Calculated properties

4H-SiC (space group P63mc), Al on Si's site next to interstitial O, 4H polytype, charge +1, Cs symmetry
functional: PBEsol at r2SCAN's lattice
length of the defect's O-C bond: 1.334 angstrom
length of the defect's Al-O bond: 1.905 angstrom

galena (PbS) (space group Fm-3m), Mn on Pb's site, in the growth that favours it most, with chemical potentials relative to the elements of -0.99 eV for Mn and 0 eV for Pb
functional: r2SCAN+rVV10 with HSE06 band edges
remark: not checked against measurements
formation energy in the 0 charge state with the Fermi level at the valence band maximum: 0.56 eV
formation energy (EF = Eg/2): 0.56 eV

tantalum diboride (space group P6/mmm, #191), vacancy-mediated migration of zirconium, occupying the Ta lattice site, associated with a missing Ta atom
functional: RPBE on r2SCAN geometries
remark: the same calculation in r2SCAN missed its lab check
activation energy of diffusion at a fixed vacancy concentration: 6.08 eV

Fe cluster with 3 atoms on Co(0001), best structure from the search, no reaction with the substrate
functional: r2SCAN+rVV10
remark: this method missed its lab check
energy gain per atom on clustering of isolated adatoms (positive if clustering is favorable): 0.21 eV
energy to remove one atom from the cluster as an isolated adatom: 0.49 eV
formation energy per atom relative to the bulk metal: 0.59 eV
per-atom atomisation energy of the adsorbed cluster into gas-phase atoms, leaving the clean slab: 4.30 eV

reaction Cu(acac)2(g) + 2/3 NH3(g) → Cu(s) + 2 CH3CCH(g) + 2 CH2CO(g) + 1/3 N2(g) + 2 H2O(g), acac: acetylacetonate
functional: ωB97M-V with measured sublimation enthalpies
remark: this method missed its lab check
ΔH_rxn(298 K): 5.48 eV

bare Pd(111), O atom (bonded to Ru) of intact adsorbed RuO4, coverage 0.95 per nm²
functional: r2SCAN on r2SCAN+rVV10 geometries
remark: a charge-transfer final state, so the main line may lie higher
Bader atomic charge q(O) in the core-hole final state, hole charge counted: -0.50 e
increase in the adsorbate's Bader electron population with the core hole (an overestimate of the charge transfer): 0.95

H interstitial in amorphous In-Si-Zn-O (In:Si:Zn = 3:1:2), 145-atom model no. 2
functional: DD-PBE0
remark: a learned potential made the glass; the activation energy is too high, to judge by measurements on In-Ga-Zn oxides
Em (long-range, from the deepest site), q = +1: 1.44 eV

silicon, nearest-neighbor Zn(Si)–Ge(Si) pair, net spin moment: 2 μB for charge 0, 1 μB for charge -1
functional: HISS
remark: the spin is unsure
configuration-coordinate difference ΔQ between the q = 0 and q = -1 equilibrium geometries: 1.44 amu^½ Å
peak atomic displacement for the 0/-1 charge-state pair: 0.10 angstrom